DFT results

hybrid DFT (HSE06) run on W on Ga's site with added H near the interface of amorphous Al2O3 on β-Ga2O3(-201), 0.3 Å into β-Ga2O3 from interface 1 (remark: one site in one model) finished: total spin magnetic moment (q = 0) = 2 μB, max. Hirshfeld spin per atom (W, q = 0) = 1.52 μB
hybrid DFT (HSE06) run on an O vacancy with added F near the interface of amorphous HfO2 on amorphous SiO2, 2.0 Å into the amorphous HfO2 from interface 1 (remark: one site in one model) finished: total spin magnetic moment (q = +1) = 0.00 μB, d(F–Hf), shortest bond of the F atom, q = +1 = 2.220 Å, IAO atomic charge of F for the defect in charge state +1 = -0.49 e
hybrid DFT (HSE06) run on near-interfacial Si-site C in the SiO2/4H-SiC(11-20) system, d = 0.6 Å from interface 2 into a-SiO2, first shell 1 C / 3 O (remark: one site in one model; involves a charge that breaks a bond of the interface's own) finished: total spin magnetic moment (q = -1) = 1 μB, d(C–O), shortest bond of the C atom, q = -1 = 1.212 Å, IAO atomic charge of C for the defect in charge state -1 = 0.60 e, max. Hirshfeld spin per atom (C, q = -1) = 0.59 μB
RPBE-D3(0) on r2SCAN+rVV10 geometries run on defect-free freestanding 1H-WSe2 monolayer with one B atom on it, in its deepest site (remark: a lower site may be missing) finished: total magnetic moment = 1 μB